{"formula": "TiNbGa", "sg": "P63/mmc", "xc": "DFT-r2SCAN", "G-modulus [GPa]": 87, "Young's modulus (Y) [GPa]": 219}
{"formula": "β-LiGaO2", "xc": "r2SCAN+rVV10", "G-modulus [GPa]": 50, "Young's modulus (Y) [GPa]": 128}
{"formula": "Ba4AsBr5", "sg": "Immm", "xc": "r2SCAN+rVV10", "G-modulus [GPa]": 12, "Young's modulus (Y) [GPa]": 31}
{"formula": "AgZn2InS4", "sg": "I-42m", "xc": "DFT-r2SCAN", "G-modulus [GPa]": 23, "Young's modulus (Y) [GPa]": 63}
{"formula": "PbMgCdO4", "sg": "P4122", "xc": "r2SCAN+rVV10", "G-modulus [GPa]": 43, "Young's modulus (Y) [GPa]": 117}
{"formula": "BaSr2PbF8", "sg": "R-3m", "xc": "DFT-r2SCAN", "G-modulus [GPa]": 29, "Young's modulus (Y) [GPa]": 76}
{"formula": "Hf3VMn8", "sg": "P3m1", "xc": "DFT-r2SCAN", "G-modulus [GPa]": 92, "Young's modulus (Y) [GPa]": 204}
{"formula": "BiCuOS", "sg": "P4/nmm", "xc": "DFT-r2SCAN", "G-modulus [GPa]": 37, "Young's modulus (Y) [GPa]": 99}
{"formula": "TaNi9Sb2", "sg": "Pmmn", "xc": "DFT-r2SCAN", "G-modulus [GPa]": 64, "Young's modulus (Y) [GPa]": 174}
{"formula": "Ag18RhN6Se5O18", "sg": "P1", "xc": "DFT-r2SCAN", "G-modulus [GPa]": 11, "Young's modulus (Y) [GPa]": 31}
{"formula": "Li5Sn2", "sg": "R-3m", "xc": "DFT-r2SCAN", "G-modulus [GPa]": 26, "Young's modulus (Y) [GPa]": 61}
{"formula": "Hf2AlN MAX phase", "xc": "DFT (LDA)", "G-modulus [GPa]": 120, "Young's modulus (Y) [GPa]": 292}